Calculations on tetragonal Sr₂H₂ClBr (space group P4mm) (+1.6% uniaxial strain along [100]) with PW91 yield an energy difference ΔE with respect to the unstrained lattice of 0.772 meV/atom and an axial stress under uniaxial loading (tensile positive) of 0.778 GPa.
Calculations on LaScO3 (space group P63/mmc) (+2% uniaxial strain along [0001]) with DFT (PBEsol) yield an energy difference ΔE with respect to the unstrained lattice of 2.444 meV/atom and an axial stress under uniaxial loading (tensile positive) of 2.785 GPa.
With PBEsol+D3, we obtain for monoclinic ordered Mg₀.₃₇₅Zn₀.₆₂₅O (space group Pm) (+1.5% shear strain between [001] and [010]) an energy difference ΔE with respect to the unstrained lattice of 0.302 meV/atom and a shear stress τ of 0.550 GPa.
Calculations on monoclinic W₂Mo₂S₇Se (space group Cm) (+0.5% uniaxial strain along [001]) with PBE+D3(BJ) yield an energy difference ΔE with respect to the unstrained lattice of 0.247 meV/atom and an axial stress under uniaxial loading (tensile positive) of 1.089 GPa.